DFT results

[DFT-r2SCAN] wurtzite Al0.75Sc0.25N with Mg on 4.17% of the cation sites and O on 4.17% of the anion sites, stress-free, one quasi-random Al34Sc12Mg2N46O2 cell, uniform polarization reversal through the layered hexagonal structure: P_s = ΔP/2 along the c axis = 114.4 μC/cm²